DFT results

RPBE on rescaled PBEsol geometries predicts that the (2 2 -1) face of molybdenum disilicide (C11b structure, unreconstructed, vicinal to (110), third lowest-energy edge termination in PBEsol at midway chemical potentials, whose least coordinated atom is Mo with 5 neighbours, with 1 fewer Si atom per period than the crystal and its terraces would have) (remark: not checked against measurements) has a surface energy (chemical potentials midway between the pure elements' limits) of 2.3 J m-2.
r²SCAN+rVV10 predicts that a wurtzite-structured AlN(0001) thin film with nitrogen-terminated WN(0001) top and bottom electrodes shorted together (8 cation planes thick, NiAs-type WN strained to fit the film, abrupt single-domain model, planes counted from the interface that the polarization points away from) (remark: not checked against measurements; an electrode reconstructed) has an out-of-plane polar offset Δz(cation–anion) at cation plane 7 of 0.59 Å and an out-of-plane polar offset Δz(cation–anion) at cation plane 8 of 0.62 Å.
r²SCAN gives Ti-alloyed polar Pca2₁ Hf0.5Zr0.5O2 with Ti on 18.8% of cation sites (stress-free, one quasi-random Hf13Zr13Ti6O64 cell, uniform polarization reversal with oxygen crossing the cation planes, through Pbcm) (remark: not checked against measurements) a transition-state energy for polarization switching, relative to the initial polar state of 121.8 meV per formula unit, an energy difference between the reversed and initial states at fixed dopant positions of 0.2 meV per formula unit and a spontaneous polarization Ps (half the switched charge along c) of 77.1 μC cm⁻².
r²SCAN+rVV10 predicts that the reaction MoO2Cl2 → MoO2Cl* + Cl* at a full inhibitor layer of benzenethiol (bound by PhSH → C6H5* + S* + ½ H2; 2.0 per nm²) on bare Mo(110) (1.54 nm² cell) (remark: not checked against measurements; other bonds change too) has a ΔEr for forming the adsorbed products from the non-interacting reactants of -3.59 eV.
HSE06 on r²SCAN geometries predicts that an O atom (neighbours Zn at 1.92 Å (which has 3 O), Ga at 2.10 Å (5 O), In at 2.10 Å (5 O), In at 2.58 Å (6 O); 3.3 Å from the defect) at an O vacancy (charge 0; the missing O was bonded to 1 In, 1 Ga and 1 Zn; nearest metals Ga at 1.5 Å, In at 1.7 Å, Zn at 2.3 Å, In at 3.2 Å and Zn at 3.4 Å) in amorphous 4:2:3 indium-gallium-zinc oxide (remark: such values missed their lab check; a learned potential made the glass) has a ¹⁷O quadrupole coupling constant (C_Q) of 1.83 MHz and an electric field gradient asymmetry parameter of 0.44.
GGA-PBEsol predicts that a single Co adatom on Ru(0001) with Ni in a quarter of its top layer (remark: not checked against measurements; the added element's arrangement is assumed) has an Ed (hopping, easiest direction) of 0.508 eV.
rev-vdW-DF2 gives atomic H adsorbed on Si-terminated CoSi2(111) a closest H(ads)–Co(surf) contact of 1.61 Å and a closest H(ads)–Si(surf) contact of 1.73 Å.
ωB97M-V//ωB97X-D3(BJ) gives the gas-phase dissociation RuCl(NH2)⁻ → RuCl + NH2⁻ (remark: not checked against measurements) a ΔE_diss(0 K) of 4.19 eV.